crystal, system, method, remark, E_seg relative to a substitutional site in bulk CuAl2 (negative if bound) [eV]
Al replacing Cu at the (112)[1-10] STGB in θ-CuAl2, "substituting on the most compressed Cu site, one antisite atom per 0.83 nm²", r2SCAN, not checked against measurements, 0.37